Formula; Symmetry; Case; Method; Result
HfTi2NbSi4 (hafnium titanium niobium silicide); #47; +2.4% isotropic strain within the (001) plane; DFT (r2SCAN); volume 16 Å³/atom
ordered Ti3Al0.5In0.5C; #51; +3% isotropic strain within the (100) plane; PET-OMat-S (machine-learned potential); "energy relative to the unstrained cell 22.75 meV/atom; mean in-plane stress, positive in tension 7.789 GPa"